Crystal & System & Functional & Remark & Energy of the saddle point relative to the starting site (without zero-point energy) [eV] \\
\hline
S out-diffusion at the Si-terminated tetragonal MoSi2(112) surface & 1.2 S atoms/nm², from its most stable site up to 2.15 Å deep to that on the surface & BEEF-vdW on rescaled rev-vdW-DF2 geometries & not checked against measurements; metastable, as a structure with a displaced host atom lies over 1 eV lower; the saddle leads to a state with a displaced host atom; not the effective barrier, as the route passes a lower minimum that would trap the atom & 0.21 \\